Relaxed structures from a DFT study of interstitial O near the interface of Al2O3 on GaN(0001)

They can include metastable forms and reference structures, such as a clean host or a free molecule. Learned potentials proposed many of the starting structures, and made any amorphous part.

A periodic cell (Al52Ga75H4N75O80, charge -2), relaxed in r2SCAN:
286
Lattice="11.4785 0 0 -0.4415 11.47 0 -0.3313 -0.3754 23.6772" pbc="T T T"
N 3.442 0.934 -0.002
N 5.588 3.282 0.021
N 10.945 4.84 0.045
N 8.729 2.49 0.118
N 2.526 4.039 0.11
N 7.842 5.513 0.079
N 10.024 7.925 0.112
N 0.333 1.735 0.198
N 4.728 6.295 0.198
N 1.666 7.111 0.231
N 6.931 8.593 0.169
N 3.893 9.403 0.2
N 0.866 10.184 0.182
N 6.531 0.211 0.253
N 9.141 10.952 0.328
Ga 5.167 1.528 0.69
Ga 2.158 2.225 0.708
Ga 10.466 3.077 0.728
Ga 7.357 3.767 0.693
Ga 9.585 6.108 0.686
Ga 4.308 4.504 0.776
Ga 1.196 5.288 0.759
Ga 6.548 6.787 0.767
Ga 3.461 7.615 0.815
Ga 0.291 8.41 0.764
Ga 8.686 9.114 0.826
Ga 5.66 9.864 0.826
Ga 2.596 10.688 0.812
Ga 10.956 11.387 0.82
Ga 8.289 0.773 0.864
N 5.185 1.478 2.688
N 2.11 2.233 2.686
N 10.499 3.016 2.703
N 7.395 3.759 2.698
N 4.302 4.522 2.74
N 1.22 5.3 2.72
N 9.615 6.067 2.693
N 6.522 6.82 2.738
N 0.34 8.365 2.734
N 8.279 0.73 2.799
N 3.428 7.598 2.76
N 8.721 9.121 2.781
N 5.644 9.89 2.774
N 2.561 10.665 2.766
N 10.948 11.419 2.767
Ga 5.641 3.249 3.342
Ga 2.535 4.015 3.35
Ga 10.928 4.798 3.348
Ga 7.853 5.54 3.326
Ga 6.504 0.217 3.375
Ga 3.435 0.98 3.365
Ga 0.345 1.742 3.353
Ga 8.731 2.52 3.367
Ga 4.757 6.308 3.354
Ga 1.655 7.082 3.365
Ga 10.053 7.838 3.36
Ga 6.961 8.601 3.385
Ga 3.875 9.383 3.386
Ga 0.792 10.14 3.381
Ga 9.171 10.909 3.382
N 6.515 0.203 5.329
N 3.424 0.964 5.324
N 0.344 1.72 5.318
N 8.742 2.493 5.33
N 5.642 3.246 5.306
N 2.534 4.008 5.317
N 10.937 4.776 5.319
N 7.851 5.541 5.296
N 4.757 6.313 5.314
N 1.66 7.066 5.326
N 10.059 7.83 5.324
N 6.966 8.61 5.34
N 3.869 9.375 5.338
N 0.783 10.126 5.337
N 9.18 10.9 5.341
Ga 7.408 3.764 5.942
Ga 4.312 4.521 5.92
Ga 9.608 6.047 5.949
Ga 6.532 6.816 5.937
Ga 3.427 7.584 5.946
Ga 11.388 -0.064 5.975
Ga 8.289 0.702 5.957
Ga 5.188 1.469 5.959
Ga 2.099 2.226 5.971
Ga 10.508 2.991 5.969
Ga 1.218 5.285 5.969
Ga 0.34 8.342 5.969
Ga 8.743 9.111 5.963
Ga 5.637 9.888 5.96
Ga 2.542 10.648 5.969
N -0.075 -0.085 7.935
N 8.293 0.682 7.914
N 5.177 1.46 7.905
N 2.097 2.209 7.931
N 10.52 2.965 7.934
N 7.412 3.753 7.896
N 4.315 4.522 7.866
N 1.217 5.271 7.946
N 9.604 6.032 7.904
N 6.54 6.826 7.888
N 3.427 7.583 7.896
N 0.345 8.323 7.924
N 8.761 9.101 7.916
N 5.632 9.894 7.907
N 2.533 10.638 7.92
Ga 8.736 2.467 8.533
Ga 5.634 3.244 8.507
Ga 2.574 3.986 8.531
Ga 4.769 6.309 8.487
Ga 6.974 8.627 8.516
Ga 3.865 9.373 8.538
Ga 6.514 0.21 8.562
Ga 3.422 0.939 8.583
Ga 0.35 1.676 8.62
Ga 10.905 4.762 8.567
Ga 7.839 5.539 8.553
Ga 1.676 7.069 8.561
Ga 10.064 7.799 8.571
Ga 0.788 10.092 8.602
Ga 9.195 10.889 8.569
N 5.629 3.251 10.434
N 4.781 6.318 10.411
N 6.979 8.673 10.447
N 6.495 0.249 10.509
N 3.402 0.921 10.535
N 8.742 2.464 10.468
N 2.61 3.969 10.486
N 10.882 4.751 10.54
N 7.807 5.535 10.514
N 1.7 7.035 10.537
N 10.069 7.757 10.519
N 3.856 9.377 10.476
N 9.219 10.888 10.514
N 0.351 1.631 10.612
N 0.8 10.018 10.56
Ga 1.237 5.218 10.973
Ga 10.485 2.93 11.121
Ga 7.387 3.72 11.059
Ga 4.379 4.555 11.079
Ga 6.508 6.876 11.08
Ga 3.489 7.59 11.083
Ga 8.767 9.109 11.084
Ga 5.626 9.929 11.094
Ga 8.29 0.676 11.168
Ga 5.149 1.512 11.175
Ga 2.128 2.209 11.2
Ga 0.338 8.237 11.24
Ga 2.535 10.605 11.207
Ga 9.534 6.026 11.26
Ga -0.51 11.263 11.298
H 8.358 0.646 12.701
O 1.193 5.011 12.793
O 6.566 7.402 12.837
O 7.298 3.311 12.871
O 4.78 4.755 12.923
O 3.871 7.505 12.881
O 9.053 8.948 12.896
O 5.292 10.027 12.901
O 4.794 1.883 12.956
O 1.849 2.434 13.04
O 10.42 2.976 13.042
O 9.024 6.117 13.092
O 0.235 7.823 13.131
O -0.256 10.676 13.079
O 2.525 10.801 13.073
Al 8.13 7.662 13.68
Al 8.744 2.834 13.833
Al 5.6 3.256 13.776
Al 0.533 3.589 13.77
Al 5.274 8.414 13.834
Al 4.037 6.065 13.91
Al 0.881 6.356 13.895
Al 4.106 10.95 13.995
Al 10.545 9.161 14.072
Al 1.112 11.096 14.309
Al 2.841 2.343 14.54
O 8.66 1.308 14.743
O -0.236 5.157 14.713
O 2.441 6.19 14.759
Al 9.353 5.699 14.862
O 6.951 8.622 14.865
O 4.104 3.558 14.986
O 9.626 7.637 15.028
O 4.206 9.431 14.99
O 5.554 0.467 15.061
O 8.946 3.981 15.089
O 5.06 6.875 15.059
O 0.399 0.742 15.187
O 3.067 0.667 15.166
O 0.681 9.585 15.235
O 9.452 10.21 15.188
O 6.619 2.935 15.278
Al 10.115 0.458 15.398
O 1.353 3.099 15.36
O 7.485 5.929 15.56
Al 7.059 1.125 15.678
Al 8.002 9.585 15.967
Al 6.486 7.302 16.134
Al 7.474 4.229 16.239
Al -0.142 4.996 16.53
Al 2.419 6.478 16.518
O 7.347 11.082 16.511
Al 4.612 0.789 16.603
Al 0.607 1.928 16.643
Al 4.362 3.937 16.711
O 9.76 5.744 16.664
Al 4.023 9.142 16.683
O 10.306 1.402 16.866
O 0.746 6.414 16.884
O 2.526 8.209 16.867
Al 0.9 9.109 16.925
Al 9.626 7.488 17.015
O 7.962 8.181 17.076
O 6.235 1.276 17.32
O 3.871 2.329 17.284
O 5.932 4.531 17.348
O 3.244 5.186 17.392
O 5.283 8.031 17.358
O 10.672 8.883 17.441
O -0.038 3.53 17.499
O 3.952 10.712 17.501
O 8.534 3.863 17.709
Al 9.599 2.509 18.021
O 1.495 1.356 18.111
Al 7.381 0.199 18.189
O 1.489 9.884 18.477
O 9.764 6.842 18.74
O 8.424 1.459 18.837
Al 9.04 5.227 18.772
O 8.458 10.549 18.875
Al 3.378 2.312 18.989
Al 5.02 7.708 19.092
Al 1.479 -0.018 19.245
Al 5.884 4.652 19.172
Al 10.168 9.354 19.154
O 2.171 3.646 19.328
O 5.966 10.64 19.281
Al 0.367 3.403 19.405
Al 2.937 5.305 19.38
O 4.638 6.012 19.416
Al 4.183 10.642 19.404
O -0.691 11.015 19.436
O 10.632 2.158 19.481
O 1.683 6.599 19.459
O 3.67 8.812 19.475
O 3.452 0.616 19.626
Al 9.787 0.568 19.641
O 10.685 4.79 19.593
O 4.823 3.293 19.672
O 7.508 5.144 19.736
Al -0.216 6.606 19.732
Al 1.843 8.448 19.665
Al 7.405 9.505 19.844
O 0.046 8.393 19.923
O 6.408 8.085 20
O 8.965 8.618 20.233
O 1.607 -0.151 21.179
O 0.567 3.592 21.338
O 3.036 5.137 21.317
O 9.288 0.673 21.4
O 6.674 2.067 21.412
O 3.989 10.638 21.37
O 10.681 6.374 21.462
O 1.943 8.745 21.489
O 3.435 2.329 21.582
Al 5.23 2.979 21.584
O 8.915 3.858 21.592
O 5.767 4.779 21.587
Al 3.221 0.507 21.672
Al 7.56 5.145 21.696
O 7.274 9.796 21.674
Al 10.584 4.565 21.772
O 7.899 6.887 21.812
O 4.755 7.657 21.787
Al 9.527 7.745 21.773
Al 8.309 2.144 21.891
Al 2.239 3.655 21.906
Al 6.585 8.113 21.886
Al 0.527 9.804 21.948
Al 4.453 5.915 22.01
Al 3.611 9.025 22.006
O 10.263 9.557 21.972
Al 8.8 10.541 22.172
H 6.249 -0.201 22.908
H -0.01 1.332 22.853
H 1.329 6.762 22.887

A periodic cell (Al52Ga75H4N75O80), relaxed in r2SCAN:
286
Lattice="11.4785 0 0 -0.4415 11.47 0 -0.3313 -0.3754 23.6772" pbc="T T T"
N 0.794 10.096 0.043
N 2.533 4.014 0.074
N 7.867 5.499 0.124
N 6.537 0.18 0.246
N 0.335 1.696 0.202
N 8.736 2.447 0.156
N 10.975 4.796 0.179
N 4.755 6.269 0.184
N 6.954 8.565 0.173
N 3.902 9.374 0.194
N 1.688 7.069 0.26
N 10.045 7.833 0.305
N 9.158 10.895 0.301
Ga 5.159 1.498 0.67
Ga 2.159 2.206 0.704
Ga 7.351 3.723 0.722
Ga 2.544 10.639 0.747
Ga 10.475 3.012 0.797
Ga 4.317 4.47 0.758
Ga 1.248 5.25 0.826
Ga 6.548 6.769 0.808
Ga 3.484 7.583 0.825
Ga 0.344 8.366 0.84
Ga 5.661 9.84 0.841
Ga 10.968 11.344 0.81
Ga 8.297 0.724 0.879
Ga 9.6 6.014 0.852
Ga 8.683 9.089 0.897
N 5.184 1.449 2.666
N 2.111 2.209 2.676
N 10.501 2.976 2.743
N 7.395 3.731 2.705
N 4.308 4.494 2.722
N 2.539 10.629 2.712
N 8.285 0.692 2.8
N 1.235 5.269 2.763
N 9.615 6.021 2.787
N 6.529 6.794 2.757
N 3.437 7.569 2.762
N 0.354 8.335 2.775
N 8.722 9.094 2.819
N 5.645 9.861 2.775
N 10.953 11.379 2.75
Ga 3.431 0.942 3.345
Ga 5.635 3.218 3.348
Ga 6.502 0.191 3.379
Ga 0.355 1.7 3.369
Ga 8.727 2.484 3.391
Ga 2.552 3.979 3.373
Ga 10.948 4.752 3.405
Ga 7.839 5.503 3.383
Ga 4.758 6.277 3.371
Ga 1.674 7.051 3.404
Ga 10.06 7.812 3.409
Ga 6.955 8.577 3.421
Ga 3.866 9.363 3.379
Ga 0.796 10.117 3.407
Ga 9.179 10.886 3.412
N 6.513 0.183 5.326
N 3.42 0.936 5.304
N 0.344 1.692 5.324
N 8.736 2.469 5.343
N 5.639 3.224 5.305
N 2.538 3.983 5.329
N 7.844 5.516 5.33
N 4.755 6.291 5.321
N 1.661 7.044 5.349
N 3.863 9.357 5.328
N 0.779 10.104 5.349
N 10.941 4.749 5.353
N 10.059 7.809 5.354
N 6.962 8.59 5.36
N 9.18 10.88 5.356
Ga 4.312 4.5 5.935
Ga 11.386 -0.086 5.997
Ga 8.283 0.679 5.973
Ga 5.181 1.447 5.955
Ga 2.1 2.199 5.978
Ga 10.505 2.962 5.987
Ga 7.402 3.737 5.966
Ga 1.222 5.261 5.995
Ga 9.608 6.024 5.977
Ga 6.526 6.797 5.962
Ga 3.428 7.568 5.958
Ga 0.341 8.321 5.996
Ga 8.741 9.092 5.988
Ga 5.629 9.872 5.968
Ga 2.539 10.628 5.975
N -0.084 -0.102 7.947
N 8.284 0.666 7.924
N 5.168 1.448 7.898
N 2.088 2.196 7.936
N 10.511 2.951 7.942
N 7.406 3.737 7.915
N 4.31 4.51 7.875
N 9.6 6.018 7.924
N 6.535 6.814 7.903
N 3.421 7.571 7.903
N 0.34 8.308 7.946
N 8.757 9.088 7.934
N 5.626 9.883 7.912
N 2.523 10.623 7.92
N 1.21 5.258 7.962
Ga 8.732 2.448 8.547
Ga 5.625 3.229 8.511
Ga 2.566 3.977 8.536
Ga 4.763 6.3 8.493
Ga 6.969 8.617 8.526
Ga 3.857 9.362 8.539
Ga 6.503 0.203 8.565
Ga 3.416 0.923 8.574
Ga 0.335 1.662 8.621
Ga 10.898 4.745 8.583
Ga 7.836 5.528 8.566
Ga 1.672 7.054 8.579
Ga 10.058 7.785 8.591
Ga 0.78 10.08 8.613
Ga 9.186 10.877 8.587
N 5.617 3.245 10.438
N 4.774 6.321 10.413
N 6.472 0.257 10.513
N 3.387 0.911 10.524
N 8.735 2.448 10.481
N 2.596 3.972 10.492
N 7.805 5.533 10.527
N 10.058 7.75 10.54
N 6.975 8.669 10.457
N 3.846 9.375 10.473
N 9.205 10.885 10.532
N 0.324 1.625 10.605
N 10.869 4.741 10.556
N 1.694 7.025 10.56
N 0.786 10.013 10.573
Ga 7.385 3.715 11.038
Ga 1.22 5.21 10.998
Ga 2.103 2.2 11.148
Ga 10.47 2.924 11.145
Ga 4.369 4.558 11.063
Ga 6.502 6.87 11.08
Ga 3.484 7.592 11.083
Ga 8.763 9.108 11.097
Ga 5.618 9.929 11.07
Ga 8.269 0.669 11.186
Ga 5.116 1.517 11.17
Ga 0.329 8.23 11.249
Ga 2.524 10.598 11.197
Ga 9.53 6.018 11.279
Ga -0.521 11.264 11.303
H 8.301 0.606 12.719
O 1.117 5.008 12.828
O 6.578 7.391 12.844
O 7.307 3.336 12.851
O 4.804 4.8 12.9
O 3.895 7.538 12.881
O 9.066 8.962 12.923
O 5.311 10.031 12.88
O 4.69 1.963 12.953
O 1.815 2.404 12.973
O 10.406 2.998 13.082
O 9.041 6.134 13.137
O 0.219 7.832 13.142
O -0.26 10.7 13.1
O 2.534 10.796 13.07
Al 5.607 3.312 13.727
Al 8.138 7.67 13.669
Al 0.549 3.557 13.773
Al 5.298 8.426 13.809
Al 8.727 2.907 13.881
Al 4.064 6.095 13.891
Al 0.857 6.37 13.917
Al 4.124 10.929 13.961
Al 10.561 9.186 14.075
Al 1.129 11.078 14.31
Al 2.93 2.316 14.363
O 2.458 6.2 14.721
O 8.684 1.336 14.751
O -0.245 5.241 14.843
O 6.961 8.646 14.847
O 4.119 3.559 14.927
Al 9.374 5.746 14.915
O 5.575 0.486 14.989
O 4.26 9.451 14.982
O 3.122 0.675 15.141
O 5.075 6.884 15.077
O 9.644 7.647 15.089
O 0.469 0.733 15.227
O 6.677 2.972 15.18
O 8.963 4.046 15.154
O 0.705 9.549 15.214
O 9.445 10.268 15.216
O 1.449 3.08 15.28
Al 10.184 0.521 15.379
Al 7.053 1.188 15.577
O 7.537 5.975 15.657
Al 7.958 9.67 15.927
Al 6.508 7.348 16.133
Al 7.431 4.245 16.243
Al 2.479 6.554 16.449
Al 4.533 0.855 16.479
Al 0.681 2.028 16.61
Al 4.212 3.944 16.634
Al -0.077 5.186 16.647
O 7.254 11.114 16.562
Al 4.11 9.204 16.673
O 10.355 1.556 16.802
O 0.761 6.724 16.775
O 9.777 5.868 16.923
O 2.664 8.242 16.851
Al 0.956 8.945 16.863
Al 9.602 7.654 17.007
O 7.964 8.311 17.072
O 6.162 1.478 17.192
O 3.782 2.348 17.247
O 5.797 4.492 17.214
O 0.168 3.652 17.449
O 3.127 5.198 17.363
O 5.357 8.094 17.367
O 10.731 8.949 17.426
O 4.01 10.791 17.473
O 8.486 3.852 17.726
Al 9.493 2.466 18.007
Al 7.128 0.383 18.072
O 1.521 1.429 18.142
O 1.531 9.83 18.447
Al 9.116 5.407 18.619
O 8.49 1.185 18.749
Al 3.25 2.307 18.931
Al 5.729 4.678 18.994
O 7.219 5.724 19.034
O 9.701 7.252 18.988
Al 5.071 7.709 19.074
Al 10.262 9.336 19.108
Al 1.533 -0.034 19.181
Al 0.321 3.508 19.334
O 10.789 5.021 19.339
O 4.556 6.047 19.345
O 5.905 10.846 19.28
O -0.637 11.06 19.293
O 2.147 3.692 19.375
Al 2.868 5.355 19.374
O 1.639 6.679 19.435
O 3.742 8.844 19.438
O 8.679 10.147 19.4
Al 4.098 10.675 19.377
O 10.541 2.263 19.453
O 3.388 0.607 19.602
O 4.808 3.289 19.632
Al 9.868 0.543 19.688
Al 1.934 8.477 19.65
Al -0.216 6.699 19.83
Al 7.103 9.743 19.912
O 8.036 4.941 20.038
O 6.456 8.168 19.99
O 0.095 8.535 20.097
O 1.579 -0.28 21.131
O 0.537 3.647 21.305
O 3.049 5.162 21.305
O 3.976 10.636 21.34
O 9.345 0.65 21.428
O 6.749 2.101 21.355
O 3.427 2.304 21.547
Al 5.261 2.973 21.509
O 5.844 4.821 21.511
O 2.031 8.652 21.476
O 10.749 6.304 21.556
Al 3.162 0.473 21.674
O 9.008 3.818 21.741
O 7.234 9.795 21.681
O 7.984 6.931 21.775
O 4.812 7.645 21.759
O 10.017 9.261 21.771
Al 0.468 9.597 21.77
Al 8.352 2.123 21.949
Al 2.243 3.655 21.852
Al 7.628 5.121 21.862
Al 6.611 8.096 21.909
Al 10.635 4.514 21.984
Al 4.487 5.902 22.002
Al 3.654 9.013 22.015
Al 9.608 7.526 22.156
Al 8.773 10.492 22.159
H 6.251 -0.232 22.903
H -0.025 1.301 22.858
H 1.358 6.716 22.917
N 3.089 0.524 23.651
N 5.271 2.882 23.653

A periodic cell (Al52Ga75H4N75O80, charge +1, net moment 1 μB), relaxed in r2SCAN:
286
Lattice="11.4785 0 0 -0.4415 11.47 0 -0.3313 -0.3754 23.6772" pbc="T T T"
N 3.445 0.902 0
N 5.598 3.251 0.001
N 8.741 2.471 0.12
N 2.53 4.015 0.094
N 10.96 4.805 0.12
N 7.858 5.488 0.065
N 10.048 7.876 0.122
N 6.955 8.572 0.139
N 0.824 10.133 0.094
N 6.548 0.184 0.232
N 0.343 1.711 0.2
N 4.748 6.275 0.18
N 1.684 7.078 0.235
N 3.906 9.377 0.187
N 9.17 10.914 0.286
Ga 5.173 1.499 0.689
Ga 2.167 2.205 0.71
Ga 7.357 3.743 0.694
Ga 9.583 6.064 0.736
Ga 8.307 0.743 0.847
Ga 10.474 3.032 0.766
Ga 4.317 4.479 0.759
Ga 1.227 5.261 0.794
Ga 6.56 6.764 0.761
Ga 3.479 7.588 0.811
Ga 0.316 8.372 0.775
Ga 8.701 9.087 0.821
Ga 5.672 9.839 0.817
Ga 2.571 10.648 0.773
Ga 10.973 11.365 0.816
N 5.191 1.451 2.68
N 2.117 2.211 2.683
N 10.504 2.987 2.723
N 7.4 3.736 2.693
N 4.309 4.499 2.724
N 1.231 5.276 2.739
N 9.619 6.043 2.712
N 6.532 6.799 2.727
N 0.347 8.34 2.732
N 2.552 10.633 2.731
N 8.291 0.701 2.779
N 3.437 7.574 2.753
N 8.732 9.098 2.767
N 5.652 9.866 2.76
N 10.957 11.392 2.755
Ga 5.645 3.224 3.342
Ga 7.854 5.513 3.341
Ga 6.514 0.192 3.37
Ga 3.438 0.947 3.355
Ga 0.356 1.713 3.365
Ga 8.733 2.49 3.374
Ga 2.549 3.987 3.361
Ga 10.938 4.77 3.367
Ga 4.766 6.283 3.353
Ga 1.668 7.059 3.377
Ga 10.061 7.816 3.373
Ga 6.969 8.578 3.386
Ga 3.879 9.362 3.376
Ga 0.798 10.114 3.389
Ga 9.181 10.885 3.385
N 6.518 0.186 5.321
N 3.424 0.942 5.313
N 0.346 1.7 5.322
N 8.74 2.473 5.331
N 5.642 3.229 5.302
N 2.537 3.99 5.321
N 10.938 4.758 5.328
N 7.851 5.523 5.301
N 4.758 6.295 5.309
N 1.659 7.05 5.33
N 10.06 7.814 5.328
N 6.969 8.595 5.335
N 3.869 9.36 5.326
N 0.783 10.108 5.338
N 9.181 10.883 5.338
Ga 4.311 4.506 5.928
Ga 6.529 6.803 5.942
Ga 3.426 7.571 5.949
Ga 11.387 -0.08 5.986
Ga 8.287 0.685 5.965
Ga 5.186 1.452 5.956
Ga 2.101 2.208 5.98
Ga 10.506 2.974 5.978
Ga 7.405 3.747 5.951
Ga 1.218 5.269 5.981
Ga 9.608 6.033 5.961
Ga 0.34 8.326 5.983
Ga 8.742 9.097 5.971
Ga 5.635 9.874 5.961
Ga 2.541 10.632 5.974
N -0.079 -0.098 7.942
N 8.288 0.668 7.918
N 5.174 1.448 7.901
N 2.094 2.198 7.938
N 10.516 2.954 7.938
N 7.41 3.74 7.901
N 4.311 4.509 7.87
N 9.603 6.021 7.912
N 6.537 6.815 7.888
N 3.419 7.571 7.895
N 0.342 8.31 7.934
N 8.76 9.09 7.92
N 5.628 9.882 7.907
N 2.529 10.625 7.921
N 1.212 5.26 7.951
Ga 8.736 2.451 8.544
Ga 5.633 3.23 8.512
Ga 2.568 3.978 8.543
Ga 4.765 6.299 8.488
Ga 6.974 8.615 8.521
Ga 3.861 9.357 8.544
Ga 6.509 0.199 8.571
Ga 3.423 0.925 8.586
Ga 0.344 1.665 8.628
Ga 10.903 4.748 8.582
Ga 7.838 5.528 8.557
Ga 1.672 7.052 8.577
Ga 10.062 7.787 8.585
Ga 0.786 10.079 8.611
Ga 9.191 10.877 8.581
N 5.624 3.246 10.437
N 4.77 6.319 10.406
N 6.976 8.666 10.449
N 6.479 0.247 10.52
N 3.396 0.915 10.537
N 8.737 2.451 10.479
N 2.594 3.972 10.499
N 7.803 5.533 10.516
N 10.061 7.753 10.534
N 3.846 9.365 10.479
N 9.209 10.882 10.525
N 0.338 1.627 10.618
N 10.87 4.744 10.555
N 1.687 7.023 10.556
N 0.793 10.012 10.569
Ga 1.218 5.212 11.012
Ga 10.473 2.926 11.144
Ga 7.387 3.718 11.052
Ga 4.369 4.557 11.072
Ga 6.495 6.868 11.072
Ga 3.476 7.58 11.097
Ga 8.76 9.107 11.095
Ga 5.618 9.92 11.086
Ga 8.275 0.67 11.185
Ga 5.13 1.519 11.189
Ga 2.117 2.205 11.188
Ga 2.529 10.6 11.207
Ga 9.525 6.023 11.269
Ga 0.33 8.234 11.256
Ga -0.519 11.262 11.299
H 8.327 0.621 12.719
O 1.117 5.017 12.847
O 6.544 7.392 12.832
O 7.317 3.35 12.871
O 4.778 4.786 12.903
O 3.836 7.483 12.9
O 9.047 8.947 12.92
O 5.287 9.991 12.893
O 4.743 1.954 12.965
O 1.847 2.433 13.02
O 10.411 2.998 13.077
O 9.011 6.137 13.116
O -0.266 10.674 13.085
O 2.529 10.806 13.081
O 0.212 7.839 13.157
Al 5.608 3.317 13.744
Al 8.095 7.669 13.661
Al 0.544 3.555 13.787
Al 5.246 8.377 13.819
Al 8.741 2.884 13.876
Al 3.999 6.04 13.937
Al 0.841 6.372 13.94
Al 4.12 10.903 13.978
Al 10.545 9.179 14.065
Al 1.118 11.099 14.294
Al 2.903 2.366 14.473
O 8.678 1.332 14.768
O -0.29 5.253 14.846
O 2.403 6.201 14.803
Al 9.34 5.732 14.873
O 6.943 8.62 14.865
O 5.569 0.451 15.013
O 4.125 3.625 14.97
O 4.202 9.409 14.99
O 0.424 0.767 15.143
O 5.066 6.847 15.056
O 9.647 7.614 15.089
O 3.093 0.698 15.177
O 6.65 2.965 15.222
O 8.978 4.022 15.156
O 9.424 10.213 15.211
O 1.405 3.105 15.337
O 0.669 9.607 15.257
Al 10.151 0.463 15.373
Al 7.043 1.166 15.616
O 7.53 5.953 15.618
Al 7.932 9.647 15.957
Al 6.471 7.306 16.125
Al 7.46 4.223 16.253
Al 4.541 0.82 16.51
Al 0.654 1.94 16.607
Al 2.39 6.478 16.559
O 7.29 11.117 16.581
Al 4.354 3.965 16.701
Al -0.196 5.052 16.65
Al 4.025 9.148 16.683
O 10.37 1.33 16.876
Al 9.585 7.62 16.95
O 2.531 8.213 16.887
Al 0.92 9.12 16.935
O 9.706 5.835 16.994
O 0.729 6.442 17.02
O 7.947 8.27 17.1
O 6.162 1.419 17.228
O 3.835 2.36 17.237
O 5.936 4.531 17.34
O 5.294 8.04 17.347
O -0.053 3.494 17.444
O 3.254 5.204 17.416
O 10.699 8.878 17.506
O 3.985 10.745 17.474
O 8.512 3.774 17.706
Al 9.621 2.451 17.975
Al 7.198 0.382 18.124
O 1.548 1.408 18.112
O 1.54 9.9 18.476
Al 9.033 5.195 18.696
O 8.476 1.321 18.782
Al 3.303 2.308 18.918
O 9.617 7.001 19.003
Al 5.048 7.681 19.068
Al 1.567 0.014 19.236
Al 5.896 4.62 19.166
Al 10.276 9.428 19.209
O 8.661 10.354 19.226
O 2.15 3.663 19.325
O 5.948 10.774 19.268
Al 0.35 3.442 19.364
O 10.767 4.925 19.358
Al 2.991 5.279 19.384
O 4.683 6.001 19.423
O 3.735 8.83 19.44
Al 4.138 10.663 19.375
O -0.593 11.092 19.403
O 10.589 2.216 19.487
O 1.782 6.611 19.495
O 3.431 0.618 19.605
O 4.792 3.283 19.646
Al 1.937 8.453 19.641
Al 9.844 0.565 19.671
O 7.535 5.124 19.707
Al -0.057 6.583 19.783
Al 7.21 9.645 19.809
O 9.204 8.038 19.933
O 6.46 8.107 19.94
O 0.14 8.392 19.929
O 1.626 -0.205 21.18
O 0.551 3.63 21.305
O 3.068 5.108 21.312
O 4.009 10.636 21.345
O 9.329 0.683 21.42
O 6.717 2.095 21.363
O 10.777 6.287 21.479
O 2.004 8.713 21.469
O 3.432 2.301 21.583
Al 5.23 2.956 21.555
O 8.971 3.857 21.584
O 5.793 4.758 21.56
O 7.398 9.687 21.59
Al 3.216 0.485 21.698
Al 7.582 5.1 21.676
O 4.806 7.644 21.748
O 10.173 9.429 21.721
O 7.943 6.852 21.782
Al 8.338 2.147 21.901
Al 2.241 3.638 21.883
Al 10.617 4.519 21.918
Al 9.595 7.588 21.868
Al 6.625 8.061 21.865
Al 0.524 9.715 21.859
Al 4.48 5.896 21.993
Al 3.653 9.014 22.001
Al 8.831 10.537 22.144
H 6.238 -0.206 22.887
H -0.007 1.312 22.856
H 1.353 6.716 22.891
